First-principles data

Compound & Symmetry & Theory & Bulk modulus [GPa] \\
\hline
Al$_{4}$Cu$_{4}$La$_{3}$ & I$\bar{4}$3m, cubic & DFT (r2SCAN) & 76 \\